DD-PBE0 on HSE06 geometries run on diamond cubic Si (space group Fd-3m), Au on Si's site next to interstitial Cr, charge 0, spin 3/2, about C3v symmetry (remark: may be spin-contaminated; sensitive to the k-mesh) finished: total net spin on gold atoms = -0.16 electrons, total net spin on chromium atoms = 3.29 electrons, total net spin on silicon atoms = -0.12 electrons